First-principles data

Re₂RuZn₂P₃ in #6 by r2SCAN+rVV10 → density 9.98 g/cm³, energy above competing phases 216 meV/atom, cohesive energy 4.77 eV/atom, states at Fermi level 0.51 per eV per atom
Zn₂O(CN₂) in #115 by r2SCAN+rVV10 → density 4.19 g/cm³, energy above competing phases 9 meV/atom, cohesive energy 4.58 eV/atom
Cu₂Co₃O₅ in #156 by r2SCAN+U → density 6.23 g/cm³, energy above competing phases 48 meV/atom
Sn3Ge2 in I41/amd by r²SCAN → density 5.54 g/cm³, energy above competing phases 42 meV/atom, cohesive energy 3.47 eV/atom, states at Fermi level 0.02 per eV per atom
HgBeO₂ in #4 by r2SCAN+rVV10 → density 8.53 g/cm³, energy above competing phases 58 meV/atom, cohesive energy 4.26 eV/atom
Fe3H in I4/mmm by r²SCAN → density 7.49 g/cm³, energy above competing phases 28 meV/atom, cohesive energy 4.05 eV/atom, states at Fermi level 0.39 per eV per atom
TaFe₃ in #123 by r²SCAN → density 11.07 g/cm³, energy above competing phases 59 meV/atom, cohesive energy 5.49 eV/atom, states at Fermi level 0.54 per eV per atom
rock-salt CaO in Fm-3m by r²SCAN → density 3.38 g/cm³, cohesive energy 5.68 eV/atom [measured: density 3.4 g/cm³ (lime, cubic), cohesive energy 5.5 eV per atom (cubic, atomization enthalpy at 298 K, thermochemical cycle)]
Zr₂Mn₅Sn₃ in #139 by r²SCAN → density 7.10 g/cm³, energy above competing phases 11 meV/atom, cohesive energy 4.00 eV/atom, states at Fermi level 0.44 per eV per atom
NiAuSn₂Bi₄ in #156, no spin by r2SCAN+rVV10 → density 10.07 g/cm³, cohesive energy 3.30 eV/atom, states at Fermi level 0.34 per eV per atom
TiSi2O5 in P1 by r2SCAN+U → density 2.76 g/cm³, energy above competing phases 65 meV/atom
CuCr₃TeS₄ in #33 by r²SCAN → density 4.79 g/cm³, energy above competing phases 84 meV/atom, cohesive energy 3.91 eV/atom
CoPd2In3 in P-3m1 by GGA-PBEsol → density 10.40 g/cm³, states at Fermi level 0.61 per eV per atom
NaAgXeO2 in I41/amd by r²SCAN → density 3.85 g/cm³, energy above competing phases 129 meV/atom, cohesive energy 2.46 eV/atom
Sn₂MoO₄ in #1 by r2SCAN+rVV10 → density 5.25 g/cm³, energy above competing phases 67 meV/atom, cohesive energy 5.17 eV/atom
AgCuPtS2 in I4/mmm by r2SCAN+rVV10 → density 8.19 g/cm³, energy above competing phases 252 meV/atom, cohesive energy 3.99 eV/atom, states at Fermi level 0.32 per eV per atom
ScNiGa in Pnma by r²SCAN → density 6.18 g/cm³, energy above competing phases -27 meV/atom, cohesive energy 4.52 eV/atom, states at Fermi level 0.59 per eV per atom
Cr₆C in #12 by r²SCAN → density 6.67 g/cm³, energy above competing phases 24 meV/atom, cohesive energy 4.05 eV/atom, states at Fermi level 0.23 per eV per atom
wurtzite BeSe by r²SCAN → density 4.24 g/cm³, energy above competing phases 7 meV/atom, cohesive energy 4.09 eV/atom [measured: BeSe (F-43m): cohesive energy 725 kJ/mol (heats of formation); BeSe (sphalerite, F-43m): density 4.315 g/cm³]
LaRhB in #12 by r²SCAN → density 8.16 g/cm³, cohesive energy 5.61 eV/atom, states at Fermi level 0.622 per eV per atom
Zr₃Ti₂Mn₃ in #160, no spin by r²SCAN → density 6.69 g/cm³, cohesive energy 4.42 eV/atom, states at Fermi level 1.168 per eV per atom
Ba₄Zn₃Fe₂Si₃O₁₆ in #4 by r²SCAN → density 4.81 g/cm³, energy above competing phases 12 meV/atom, cohesive energy 5.54 eV/atom
VSb2Se7 in P-1 by r2SCAN+rVV10 → density 5.30 g/cm³, energy above competing phases 34 meV/atom, cohesive energy 3.31 eV/atom
BaCr₂TiO₆ in #63 by r2SCAN+U → density 4.53 g/cm³